Computed values

PBEsol run on monoclinic ordered Ga0.5Al0.5N (C2/m, No. 12) finished: ε(0) = 30.0
r2SCAN run on orthorhombic Hf3Sc2In3 (Immm, No. 71) finished: θD^el = 281.4 K
r2SCAN+rVV10 run on tetragonal MoZn (I4/mmm, No. 139) finished: electronic density of states near the Fermi level (within about 0.2 eV) = 0.336 states/eV per atom
r2SCAN run on trigonal ZrNbGaC (P-3m1, No. 164), ordered, space group P3m1, 0% unlike pairs finished: electronic density of states near the Fermi level (within about 0.4 eV) = 0.351 states/eV per atom, E − E(P-6m2 order, 33% unlike pairs) = 17.10 meV atom⁻¹